compound, symmetry, method, remark, alloy formation enthalpy from the Pm-3m parent compounds NiAl and CuAl [meV/atom]
CuNi3Al4, Im-3m, DFT (r2SCAN), doubtful: it includes the strain energy of another functional's geometry, -24.32